First-principles data

With optB88-vdW, we obtain for Ta-site Nb (Nb_Ta) in Hf2TaMoSi2 (Pmc21) (sublattice concentration 1/4) a density of states within about 0.4 eV of the Fermi level of 0.315 states/eV per atom.

With PBEsol, we obtain for the Ti2CoAl (11-20) surface (R3m) (8.5 Å thick layer) a density of states within about 0.2 eV of the Fermi level of 1.109 states/eV per atom, a spin polarisation near the Fermi level of 0.43 % and a largest spin moment on one atom of 0.572 μB.

With r2SCAN, we obtain for the (100) surface of KAuCl2 (C2/m) (8.1 Å film) an ionization potential of 6.68 eV.

Calculations on Y8ON5 (Cmmm) with TM (remark: doubtful: it includes the strain energy of another functional's geometry) yield an energy of mixing from Y4N3 and Y4O3 in the I4/mmm structure of -9.970 meV/atom.

Calculations on U2SbN2 (P-3m1) with LDA (remark: doubtful: it includes the strain energy of another functional's geometry) yield a formation energy of -1.20 eV/atom.

With PBEsol, we obtain for the (001) surface of La3FeC3 (Cmcm) (13.6 Å film) a surface energy of 0.99 J/m2.

With rVV10, we obtain for Be substituting for Pt in 1T-PtSe2 (P-3m1) (1 in 9) a substitution energy of 0.67 eV.

Calculations on the SrLaO4 (0 1 0) surface (Cm) (4.1 Å thick layer) with BLYP (remark: doubtful: it includes the strain energy of another functional's geometry) yield a surface energy of 0.71 J/m2.

Calculations on the Zr3IrGa5 (10-10) surface (P-62m) (23.0 Å thick layer) with HISS yield a theoretical band gap of 0.00 eV.

With PBEsol, we obtain for the HgZn3S3Te (11-20) surface (P3m1) (4.0 Å thick layer) an ionization potential of 5.94 eV.

Calculations on Sn-site Pb (Pb_Sn) in PtNi5Sn2 (I4/mmm) (sublattice concentration 1/8) with SOGGA yield a density of states within about 0.4 eV of the Fermi level of 0.780 states/eV per atom.

Calculations on Ti3Mo5 (C2/m) with EAM (force field) yield a bulk modulus of 186 GPa.

Calculations on the (001) surface of LaSbO4 (C2/c) (4.1 Å film) with PBEsol yield a surface energy of 0.70 J/m2.

With PBEsol, we obtain for the MgYNi2Ga2 (11-20) surface (P-3m1) (4.2 Å thick layer) a surface energy of 1.40 J/m2.

Calculations on InGa5Se5S (Cm) with LDA yield a hole mass (harmonic mean over directions) of 0.239 m_e.

Calculations on the Ca2TeCl2 (11-20) surface (P-3m1) (9.0 Å thick layer) with r2SCAN yield an ionization potential of 4.94 eV.